Q: What does r²SCAN+rVV10 give for In2Al4N5Sb [P3m1] (+2% biaxial strain in the (0001) plane, other dimensions held)?
A: The N(E) within ~0.4 eV of E$_{F}$ is 0.110 states/eV per atom.

Q: What does RPBE give for NbWS2Se2 [P-6m2] (+2% biaxial strain in the (0001) plane, other dimensions held)?
A: The N(E) within ~0.2 eV of E$_{F}$ is 0.519 states/eV per atom.

Task: estimate the PBE+D3(BJ) result for monoclinic HfSSe [P2$_{1}$/m].
Answer: formation energy per atom -1.52 eV per atom

Q: What does PET-MAD-S 1.6 (machine-learned potential) give for rhombohedral Hf$_{5}$C$_{2}$N$_{3}$ [R-3m]?
A: The volume per atom is 12.0 A^3/atom.

Q: What does PBE give for monoclinic Mg$_{7}$ZnO$_{8}$ [P2/m] (at 3 GPa)?
A: The a-axis length is 5.182 Å, the b-axis length is 2.994 Å, the unit cell dimension c is 9.924 Å, the volumetric mass density is 3.981 g cm⁻³, the mean NN distance is 2.107 Å and the min. Mg–1NN distance is 2.096 Å.

Task: estimate the HSE06@PBE result for monoclinic LiAuI$_{4}$ [P2$_{1}$/c] (under biaxial strain of +1.5% in the (001) plane).
Answer: computed direct gap E$_{g}$,dir 1.124 eV

Task: estimate the optB86b-vdW result for monoclinic Se [C2/m] (remark: doubtful).
Answer: N(E) within ~0.2 eV of E$_{F}$ 0.176 states/eV per atom

Q: What does PBE give for tetragonal In$_{2}$PAs [P-4m2]?
A: The volume per atom is 27.8 A^3/atom.